{"compound": "barium silver selenide (Ba2Ag2Se3)", "space_group": "C2/m", "method": "DFT (LDA)", "remark": "doubtful: it includes the strain energy of another functional's geometry", "E_form [eV per atom]": -1.2}
{"compound": "Pt4GaSn", "space_group": "P4/mmm", "method": "MACE-MPA-0 (machine-learned potential)", "E_form [eV per atom]": -0.4}
{"compound": "Na2TeCl2Br4", "space_group": "I4/m", "method": "DFT (r2SCAN)", "remark": "doubtful: it relaxed to a cell whose proportions differ from the given one's by over 8%", "E_form [eV per atom]": -1.2}
{"compound": "Ta2NiSi2", "space_group": "Immm", "method": "RPA@r2SCAN", "E_form [eV per atom]": -0.6}
{"compound": "In2Al3P5", "space_group": "I-4m2", "method": "DFT (r2SCAN)", "E_form [eV per atom]": -0.6}
{"compound": "sodium bismuth hafnium oxide (NaBiHf2O6)", "space_group": "R3", "method": "SevenNet-0 (machine-learned potential)", "E_form [eV per atom]": -2.7}
{"compound": "potassium barium bismuth oxide (KBa2BiO)", "space_group": "P4/mmm", "method": "DFT (r2SCAN)", "E_form [eV per atom]": -1.7}
{"compound": "MgZn3Hg2S5Se", "space_group": "Cm", "method": "PET-MAD-S 1.6 (machine-learned potential)", "E_form [eV per atom]": -0.8}
{"compound": "Zr-Sn compound Zr2Sn", "space_group": "I4/mcm", "method": "DFT-PBEsol", "E_form [eV per atom]": -0.5}
{"compound": "lead strontium oxide (Pb3SrO4)", "space_group": "Pm-3m", "method": "DFT (LDA)", "E_form [eV per atom]": -1.8}
{"compound": "Mg2Hg3S4Se", "space_group": "R3m", "method": "DFT (r2SCAN)", "E_form [eV per atom]": -0.8}
{"compound": "AlSc3Ru2", "space_group": "P4/mmm", "method": "hybrid DFT (HSE06)", "remark": "doubtful: it includes the strain energy of another functional's geometry", "E_form [eV per atom]": -0.7}
{"compound": "Cd2AlBiO6", "space_group": "R3", "method": "OFR2", "remark": "doubtful: it includes the strain energy of another functional's geometry", "E_form [eV per atom]": -1.6}
{"compound": "indium gallium arsenide (In2Ga5As7)", "space_group": "R3m", "method": "DFT-PBEsol", "E_form [eV per atom]": -0.3}
{"compound": "SrCaAu2Ga2", "space_group": "P-3m1", "method": "DFT (r2SCAN)", "E_form [eV per atom]": -0.7}
{"compound": "niobium nickel silicide (NbNiSi)", "space_group": "P63mc", "method": "DFT-PBEsol", "E_form [eV per atom]": -0.6}